DFT results

At the r2SCAN level, ZrPt5Si (P4/mmm) shows a crystallographic density D_x of 16.32 g cm⁻³, a formation energy with respect to competing phases of -24 meV/atom, an E_coh of 6.55 eV atom⁻¹ and an electronic density of states at the Fermi level N(E_F) of 0.18 per eV per atom. At the vdW-DF-cx level, Pb3Bi2Se6 (R-3m) shows a computed energy band gap of 0.3 eV. At the r2SCAN level, Hf15ZrO32 (P1) shows a ΔE_f of -3.8 eV atom⁻¹. According to r2SCAN, Rb2UO4 (rubidium uranate) (I4/mmm) has a mean atomic volume of 19 A^3/atom.